DFT results

## 4H-SiC (P63mc), W on Si's site, 4H polytype, charge +1, spin 1/2, on the quasi-cubic site of Si, about Cs symmetry
PBEsol on HSE06 geometries results
net spin magnetization summed over all C sites: 0.19 electrons
net spin magnetization summed over all Si sites: 0.20 electrons
net spin magnetization summed over all W sites: 0.61 electrons